Calculated properties

GFN1-xTB (tight binding) predicts that GeSi3 (space group P-3m1) has a volume of 22.6 Å³ per atom.